Computed values

[r2SCAN] B20 cobalt monosilicide (No. 198), Bᵢ⁰ center, Si-rich limit, 32-atom supercell: defect formation enthalpy ΔHf = 3.34 eV
[RPBE] spinel cadmium indate, V_O⁰ center, 28-atom cell, chemical potentials of the pure elements (remark: doubtful: it includes the strain energy of another functional's geometry): defect formation enthalpy ΔHf = 3.22 eV
[PBE] GeSi5N8 (I-4), neutral N vacancy (next to 3 Si), 28-atom cell, from the pure elements: defect formation enthalpy ΔHf = 4.99 eV
[r2SCAN] CuAlSSe (No. 8), S_Se⁰ center, biaxial ε∥ = -2.25%, (112̄0) plane in the ordered lattice's basis, cell size 36 atoms, μi at pure-element values: defect formation enthalpy ΔHf = -0.32 eV